Simulation summary

SrMg2Zn2In2 (11-20) (No. 166), thickness t = 6.9 Å
functional: r2SCAN
nearest-neighbor distance averaged over all atoms: 2.830 angstrom
slab thickness between the outermost nuclei: 5.090 angstrom
shortest interatomic distance d_min: 2.591 angstrom

ordered ScSe0.5S0.5 (11-20) (No. 160), thickness t = 10.9 Å
functional: r2SCAN
nearest-neighbor distance averaged over all atoms: 2.548 angstrom
slab thickness between the outermost nuclei: 9.572 angstrom
shortest interatomic distance d_min: 2.431 angstrom